Calculated properties

Formula  Symmetry  Method  Theoretical lowest direct bandgap [eV]  Reciprocal of the direction-averaged inverse hole effective mass [mₑ]
ordered PbHf0.5Ti0.5O3  #225  HISS  4.158  0.452